First-principles data

Crystal & Symmetry & Case & Theory & Remark & Result \\
\hline
AsGeNi$_2$ & R-3m & - & r2SCAN+rVV10 & - & E$_f$ -0.1 eV per atom \\
GaIr & P2$_1$3 & - & hybrid DFT (HSE06) & - & calculated E$_g$ 0.1 eV \\
MgBePtO4 & Pnma & - & DFT (r2SCAN) & - & V/N 10 Å³/atom \\
beta-HgS & F-43m & (100) surface & DFT (r2SCAN) & on (100), next to Hg and S & energy barrier for dissociating gaseous H$_2$ on the surface (r²SCAN) 1.24 eV; r2SCAN saddle-point energy for H$_2$ dissociation 1.24 eV; dissociative chemisorption energy of H$_2$ with fragments on neighbouring sites at the r²SCAN level 0.48 eV \\
Ge$_{17}$Y$_6$ & P-62m & - & DFT (r2SCAN) & - & V/N 22 Å³/atom \\
Ba$_{10}$Cu$_2$Nb$_{15}$O$_{50}$Rb$_3$ & P2/m & - & DFT (r2SCAN) & - & theoretical density 5.32 g/cc; energy above the lowest-energy combination of other phases 29 meV per atom; cohesive energy (E$_{coh}$) 6.32 eV per atom \\
As$_8$Ho$_5$InO$_{32}$Tl$_2$ & Pmm2 & - & r2SCAN+rVV10 & - & vertical energy gap from the conduction band edge to the next band up 0.56 eV; closest approach in energy of the top valence band to the next lower band around the VBM 0.00 eV; m$_h$* along the lightest direction 2.08 mₑ; hole effective mass in the heaviest direction 9.42 mₑ; magnitude of the exchange splitting of the valence band edge 0.00 eV; splitting between the top two valence bands at the VBM 0.07 eV \\
La5Si3 & P63/mcm & (0001) surface, another cut & DFT (r2SCAN) & - & electron work function 2.1 eV \\
Au$_4$Pd$_5$Ti & Cmmm & - & DFT (r2SCAN) & - & theoretical density 14.26 g/cc; energy above the lowest-energy combination of other phases 13 meV per atom; cohesive energy (E$_{coh}$) 4.19 eV per atom; density of states at the Fermi level 0.32 per eV per atom \\
AsBGe$_{22}$Ni$_{20}$Pt$_4$ & P1 & - & DFT (r2SCAN) & - & theoretical density 9.19 g/cc; energy above the lowest-energy combination of other phases 43 meV per atom; cohesive energy (E$_{coh}$) 4.64 eV per atom; density of states at the Fermi level 0.30 per eV per atom \\
Cd$_4$Cl$_{12}$CsRb$_3$ & Pm & (021) facet & r2SCAN+rVV10 & - & surface energy 0.4 J m-2 \\
Nb$_2$Pb$_2$Ta$_7$ & I4/mmm & (001) facet & DFT (r2SCAN) & - & electron work function 4.2 eV \\
BaPt4P6 & C2/c & - & DFT (r2SCAN) & - & E$_f$ -0.9 eV per atom \\
LaMgO$_6$SrTa & P2$_1$ & (001) facet & DFT (r2SCAN) & - & surface energy 1.4 J m-2 \\
Al$_2$GeTi & Pmma & - & DFT (r2SCAN) & - & net spin moment 0.0 μ_B/atom \\
Si2Sb2H7 & P-1 & - & DFT (r2SCAN) & - & E$_f$ 0.1 eV per atom \\